Calculated properties

Formula; Symmetry; System; Functional; Remark; Result; measured
monoclinic AgAu₄; C2/m, monoclinic; +1.5% uniaxial strain along [010]; PET-OMAD-S (machine-learned potential); -; volume 16.9 Å³ per atom; -
hcp cobalt metal; P6₃/mmc, hexagonal; +1% uniaxial strain along [0001]; DFT (LDA); -; net moment 1.53 μB per atom; unstrained Co (hcp, P63/mmc): saturation moment per atom 1.715 μB (0 K)
CaPd2As2; I4/mmm; -4.5% biaxial strain in the (001) plane, other dimensions held; DFT-PBEsol; -; "density of states within about 0.2 eV of the Fermi level 0.366 states/eV per atom; energy relative to the unstrained cell 55.92 meV/atom; mean in-plane stress, positive in tension -11.87 GPa"; -
rhombohedral ZnCu₆; R3̄m, rhombohedral; -; DFT-PBE; -; density of states within about 0.2 eV of the Fermi level 0.283 states/eV per atom; -
Mn4GaAlB4; C2/m; -; DFT-PBE; -; "shortest distance from Ga to its first shell of neighbours 2.333 Å; longest distance from Ga to its first shell of neighbours 2.896 Å"; -
orthorhombic ordered MoS₀.₅Te₁.₅; Imm2, orthorhombic; -1% biaxial strain in the (010) plane; r²SCAN+rVV10; doubtful; hole mass (harmonic mean over directions) 1.047 m_e; -
calcite-type gallium orthoborate; -; -; DFT-r2SCAN; without LO-TO splitting; top optical phonon 1251 cm⁻¹; -
monoclinic NiPt₂CoGe₄; Pm, monoclinic; -; DFT-PBEsol; -; volume 14.5 Å³ per atom; -
ZnCdGa4O8; F-43m; -; MACE-MPA-0 (machine-learned potential); -; bulk modulus 158 GPa; -
hexagonal NbTa₂N₃; P6̄m2, hexagonal; -; PET-OMAD-S (machine-learned potential); without LO-TO splitting; top optical phonon 604 cm⁻¹; -
monoclinic ZnMgGe₂O₆; Cm, monoclinic; -; MACE-MPA-0 (machine-learned potential); -; volume 11.5 Å³ per atom; -
trigonal ordered MoSe₁.₂₅Te₀.₇₅; P3m1, trigonal; -; PET-MAD-S 1.6+D3(BJ) (machine-learned potential); -; "shear modulus (Hill average) 29.69 GPa; Young's modulus (Hill average) 71.86 GPa; elastic constant C11 151.7 GPa; elastic constant C12 23.23 GPa; elastic constant C13 10.19 GPa; elastic constant C33 45.08 GPa"; -
ZnMgSn₆O₈; -; two-dimensional crystal, +1% biaxial strain in its plane; DFT-PBEsol; doubtful; hole mass (harmonic mean over directions) 7.536 m_e; -
cubic GaPtOsMn; F4̄3m, cubic; -; DFT-PBE; not the ground state; "density of states within about 0.2 eV of the Fermi level 0.625 states/eV per atom; mean Fermi velocity 2.518 10⁵ m/s; spin polarisation near the Fermi level 84.26 %; largest spin moment on one atom 3.406 μB"; -
orthorhombic ordered Sn₀.₃Ge₀.₃Si₀.₄; Imm2, orthorhombic; -0.75% biaxial strain in the (001) plane; DFT-PBE; -; calculated band gap 0.00 eV; -
monoclinic Mo₂VLu; P2/m, monoclinic; on the lattice of ScVMo2; DFT-PBEsol; -; "mean distance to the nearest neighbour 2.640 Å; mean distance from the Lu site to its 14 nearest neighbours 2.932 Å"; -
WSiC2; P63mc; -3% uniaxial strain along [0001]; DFT-PBE; -; mean transverse strain 0.774 %; -
orthorhombic Pb₄Au; Ccce, orthorhombic; -; EAM (force field); without LO-TO splitting; top optical phonon 97 cm⁻¹; -
tetragonal Al₂CuCo; P4mm, tetragonal; -; DFT-PBEsol; -; net moment 0.15 μB per atom; -
tetragonal SnHfO₄; P4̄m2, tetragonal; -; GW (G₀W₀@LDA); -; calculated band gap 3.11 eV; -
ordered W₀.₅Mo₀.₅Te₂; -; two-dimensional crystal; DFT-r2SCAN; -; electron affinity 3.86 eV; -
tetragonal TiPb₃O₅; I4/mcm, tetragonal; -; DFT-PBEsol; -; calculated band gap 1.62 eV; -
SnGeO2; P4/nmm; +1.5% biaxial strain in the (001) plane; r²SCAN+rVV10; -; strain normal to the (001) plane -0.777 %; -
AuAg2Cd; Fm-3m; -; DFT-PBEsol; -; volume 17.4 Å³ per atom; -